r2SCAN predicts that K2Ag2Cd2SeS3 (P1) has an average high-frequency dielectric constant of 4.564 and a static refractive index n(0) averaged over directions of 2.136.